Calculations on Al-site Sn (Sn_Al) (next to 2 Ag and 10 Al) in AgAl7 intermetallic in No. 225 (1 in 28) with MS-B86bl (remark: doubtful: it includes the strain energy of another functional's geometry) yield a substitution energy of 0.54 eV. With PBEsol, we obtain for a (001) slab of RbSbS2 in No. 2 (11.5 Å film) a surface energy of 0.17 J/m². Calculations on Te-site S (S_Te) (site 1 of 3) in Sc4SiTe3 in No. 13 (1 in 12) with r2SCAN yield a lattice constant a of 7.113 Å, a lattice constant b of 8.127 Å, a lattice constant c of 6.993 Å, a mean distance from the doped site to its 6 nearest neighbours of 2.738 Å and a change in volume per atom of -2.294 %. Calculations on ScNbFeSiGe in No. 8 with MACE-MPA-0 (machine-learned potential) yield a volume of 15.7 Å³ per atom.